Simulation summary

* the reaction Ru(dmbd)* → Ru(CH3C(CH)C(CH2)CH3)* + H* on Ru(10-15), dmbd: 2,3-dimethylbutadiene: rev-vdW-DF2 C-H bond length in the transition state (breaking bond) 1.63 Å, ν‡ (magnitude of the imaginary frequency, fixed slab) 892 cm⁻¹, q_Bader(ads) at the TS -0.37 e, zero-point energy correction to the forward activation energy -0.15 eV
* a-SiO2 (4.1 OH/nm²), reaction O-H* + MoO2Cl2 → O-MoO2Cl* + HCl at a full inhibitor layer of benzotriazole (bound by benzotriazole + OH* → C6H4N3* + H2O; 2.1 per nm²), cell footprint 1.45 nm², gas pressure set to 10 Pa: transition-state theory on ωB97M-V//r²SCAN+rVV10 (remark: not checked against measurements; one patch of a glass that a learned potential made; the slab has a lower form; with estimated vibrations) log10 of the site-normalized net reaction rate in s⁻¹ at 250 °C, with competing channels neglected -3.1, log10 of the site-normalized net reaction rate in s⁻¹ at 400 °C, with competing channels neglected -2.5, log10 of the site-normalized net reaction rate in s⁻¹ at 550 °C, with competing channels neglected -2.0
* decomposition of surface-bound MoCl2 to surface-bound MoCl and Cl on Mo(110) already carrying 7.1 Cl adatoms per nm², in-plane cell area 1.12 nm²: optB88-vdW//rev-vdW-DF2 (remark: the same calculation in rev-vdW-DF2 missed its lab check on clean surfaces' barriers; the saddle has no imaginary mode on a rigid slab; the layer rearranges into a higher form than its reference, and a lower one may exist) change in apparent activation energy relative to the clean surface, both measured from the gas phase 2.15 eV
* pseudomorphic Al0.25Ga0.75N on GaN(0001), mean line of the regular N atoms inside the Al0.25Ga0.75N in a stack: HSE06 ΔSCF (remark: one small model of the interface; the alloy is an ordered stand-in; includes this model's interface dipole) N 1s core-electron binding energy shift (ΔCEBE), with the GaN interior average set to zero -0.06 eV
* a-InGaZnO4 model prepared by cooling at 270 K/ps, In atom (bonded to 6 O; 2.89 Å from the defect) at interstitial H (charge +1; as a hydroxyl; nearest metals Ga at 2.4 Å, Zn at 2.5 Å, Zn at 2.6 Å, In at 2.9 Å and Zn at 2.9 Å): r²SCAN (remark: not checked against measurements; a learned potential made the glass; includes a lasting rearrangement of the glass; without the cell's charged background, about 0.2 eV higher per unit of positive charge; with the core hole its sign may differ) In 1s binding energy shift without final-state effects, relative to the In average in the defect-free film 0.47 eV, initial-state In 1s core-level shift (CLS) from the same atom's binding energy in the pristine structure 0.20 eV
* fcc Ag, Ti–vacancy pair, in the lowest-lying minimum on its diffusion path: RPBE on-site magnetic moment of the solute 1.3 μB, change in total magnetic moment due to the defect 2.1 μB
* W (Im-3m, cubic), suspended 1.19 nm diameter [111]-oriented nanowire, longitudinal transport at 300 K, 19 atoms per period: PBEsol + non-self-consistent spin-orbit coupling on rescaled r²SCAN geometries (remark: not checked against measurements) ballistic Landauer conductance 15.5 G₀, Sharvin conductance per unit cross section GSh/A 1.10 ×10¹⁵ S/m², ballistic conductance per area normalized to the bulk value 1.27, fraction of bulk conductivity at the same constant scattering time 0.804
* wurtzite Al0.67Sc0.33N with Ti on 6.25% of the cation sites and compensating vacancies on 2.08% of the cation sites, stress-free, one quasi-random Al28Sc16Ti3N48 cell, uniform polarization reversal through the layered hexagonal structure: HSE06 on r²SCAN+rVV10 geometries calculated electronic band gap (at the transition state) 2.61 eV
* wurtzite-structure AlN with 41.7% of its cation sites occupied by Lu, σ = 0, single SQS configuration, Al28Lu20N48: r²SCAN+rVV10 average Bader charge of Al 2.48 e, average Bader charge of Lu 1.92 e, average Bader charge of N -2.25 e
* amorphous oxide with a metal composition of In:Ga:Zn = 1:4:1, In atom (neighbours O at 2.06, 2.14, 2.24, 2.24 and 2.63 Å; nearest metal Ga at 3.01 Å; 1.98 Å from the defect) with the most spin in its sphere at an O vacancy (charge +1; the missing O was bonded to 1 In, 1 Ga and 1 Zn; nearest metals Ga at 1.7 Å, In at 2.0 Å, Zn at 2.5 Å, Ga at 3.2 Å and Ga at 3.5 Å): LAK on r²SCAN geometries (remark: a learned potential made the glass; this form is never the stable one in HSE06) l = 0 component of the spin population in the atom's PAW augmentation sphere 0.066 electrons, α minus β p-electron population in the atom's PAW sphere 0.069 electrons, d-orbital spin population in the atom's PAW sphere 0.010 electrons
* ZnO (P63mc), threading screw (c-type) dislocation, Burgers vector [0001], line along [0001], lowest core structure found, dipole array with cores 19 Å apart: r²SCAN (remark: not checked against measurements; the double 6 ring is named only for its starting structure) lower end of the bond-angle range in the core region 79 deg, max. bond angle in the core region 162 deg, min. ΔV_Voronoi/V_bulk at the core -9.1 %, maximum Voronoi volumetric strain of an atom in the core, relative to bulk 17.6 %
* single C_Al defect 1.1 Å beneath the Al-terminated Al3Ti(110) surface, off-site relaxation of C: rev-vdW-DF2 C height above the topmost atoms of the clean surface -2.55 Å, distance of C from the ideal lattice position 2.00 Å, C–Ti NN distance 2.01 Å, C–Al NN distance 2.03 Å, q_Bader(C) -2.41 e, maximum displacement of the host atoms 0.22 Å
* amorphous oxide with a metal composition of In:Ga:Zn = 2:1:1, In atom (bonded to 6 O; 3.75 Å from the defect) at interstitial H (charge -1; as H on metal; nearest metals Ga at 1.5 Å, In at 2.3 Å, In at 2.9 Å, In at 3.1 Å and In at 3.3 Å): LAK on r²SCAN geometries (remark: such values missed their lab check, which had only other elements; a learned potential made the glass; usually not the lowest form at this charge; includes a lasting rearrangement of the glass) C_Q(¹¹⁵In) 189 MHz
* the gas-phase dissociative ionization e⁻ + AlMe3(PH3) → AlMe2(PH3) + CH3⁺ + 2 e⁻: r²SCAN-D4//ωB97X-D3(BJ) (remark: not checked against measurements) thermodynamic threshold energy at 0 K 13.33 eV
* gas-phase reaction Ge(NEtMe)2 → GeH(NEtMe) + MeN=CHMe: ωB97M-V//PBE0-D3(BJ) (remark: not checked against measurements) reaction enthalpy at 298 K 120.4 kJ/mol, Gibbs free energy of reaction at 298 K and 1 bar 64 kJ/mol, Gibbs free energy of reaction at 500 K and 1 bar 24 kJ/mol, Gibbs free energy of reaction at 700 K and 1 bar -17 kJ/mol
* bare Cu(111), reaction AlMe2(OiPr) → AlMe(OiPr)* + Me* (AlMe2(OiPr) = isopropoxodimethylaluminium) at a full inhibitor layer of butanethiol (bound by BuSH → C4H9S* + ½ H2; 6.1 per nm²), less one molecule per cell,, 1.48 nm² cell, gas at 10 Pa: transition-state theory on rev-vdW-DF2//r²SCAN+rVV10 (remark: not checked against measurements; the product can fall back, so it assumes a further step that takes 1 s; with estimated vibrations) log10 of the site-normalized net reaction rate in s⁻¹ at 150 °C, with competing channels neglected -13.7, log10 of the site-normalized net reaction rate in s⁻¹ at 250 °C, with competing channels neglected -13.9, log10 of the site-normalized net reaction rate in s⁻¹ at 350 °C, with competing channels neglected -14.0
* ClNa (111) (Fm-3m, cubic), 16.2 Å thick slab, stepped cut, 7.92 × 7.92 Å surface cell, γ = 60°, topmost Na atom on one of the two faces: r²SCAN (remark: may depend on the slab's thickness) partial charge from Bader analysis 0.88 e, d_min(Na-Cl) 2.583 Å
* an interstitial O2 molecule in amorphous In-Zn oxide (In:Zn = 1:1), at a site beside a void where it rests at charge 0 as a triplet O2 molecule, with O bonded to In at 2.39 Å, and O bonded to In at 2.64 Å: HISS (remark: a learned potential made the glass; not checked against measurements, and a related check on crystals missed; one site in one model) Ec − ε(0/2-) 0.95 eV, Ec − ε(0/-) 1.06 eV, Ec − ε(-/2-) 0.83 eV
* bare Al(111) surface, O atom (in Cl2MoO2; bonded to Mo, and to 3 Al of the surface; one of 2 alike) of reacted MoO2Cl2 (split into ClMo (on Al), 2 × O (on Al) and Cl (on Al)), adsorbed at an areal density of 0.91/nm²: r²SCAN+rVV10 (remark: other products may be lower) O–Mo bond length 2.31 Å, smallest r(O–Al) to a substrate atom 1.84 Å, d_max(O–Al_surf) 1.92 Å, Δz above the uppermost heavy atom of the adsorbate-free surface 0.9 Å
* surface dissociation step Hf(NH2)I4* + * → Hf(NH)I4* + H* on Hf/N-terminated HfN(100): harmonic transition-state theory on optB88-vdW//rev-vdW-DF2 (remark: the same calculation in rev-vdW-DF2 missed its lab check on barriers; the program warned about an electronic state) lg(k_fwd/s⁻¹) at 200 °C -0.2, lg(k_fwd/s⁻¹) at 300 °C 2.1, lg(k_fwd/s⁻¹) at 400 °C 3.7, log10 of the reverse rate coefficient in s⁻¹ per surface site at 300 °C, for unit coverages of the reacting species -3.1
* amorphous oxide with a metal composition of In:Ga:Zn = 2:2:1, O atom (bonded to 1 In and 2 Ga; 2.62 Å from the defect) at interstitial H (charge +1; as a hydroxyl; nearest metals Ga at 2.4 Å, Zn at 2.5 Å, Ga at 2.5 Å, Ga at 2.8 Å and In at 2.9 Å): r²SCAN (remark: not checked against measurements; a learned potential made the glass; includes a lasting rearrangement of the glass; without the cell's charged background, about 0.2 eV higher per unit of positive charge; with the core hole its sign may differ) O 1s binding energy shift without final-state effects, relative to the O average in the defect-free film -0.05 eV, initial-state O 1s core-level shift (CLS) from the same atom's binding energy in the pristine structure -0.50 eV
* CH4 adsorbed on Co/Si-terminated CoSi(100): RPBE//rev-vdW-DF2 (remark: the same calculation in rev-vdW-DF2 missed its lab check) ΔE_ads (negative for stable adsorption) 0.13 eV
* amorphous indium gallium oxide with an atomic In:Ga ratio of 1:5, O atom (bonded to 3 Ga; 3.32 Å from the defect) at interstitial H (charge +1; as a hydroxyl; nearest metals Ga at 2.4 Å, Ga at 2.5 Å, In at 2.5 Å, Ga at 2.8 Å and Ga at 2.9 Å): LAK on r²SCAN geometries (remark: such values missed their lab check; a learned potential made the glass) ¹⁷O C_Q 3.73 MHz
* gaseous Ti(NEt2)2, name: bis(diethylamido)titanium: ωB97M-V//ωB97X-D3(BJ) energy change on relaxation and rearrangement of the cation after vertical ionization -0.55 eV